AuBiS2 (R-3m, #166); PET-OMAD-S (machine-learned potential); heat of formation -0.20 eV/atom
CsLiPdF6 (P312, #149); r²SCAN; heat of formation -2.30 eV/atom
TiW2NbC2 (Pm); LDA (remark: doubtful: it includes the strain energy of another functional's geometry); heat of formation -0.44 eV/atom
TiRhAl2 (P4/mmm, #123); HSE06 (remark: doubtful: it includes the strain energy of another functional's geometry); heat of formation -0.87 eV/atom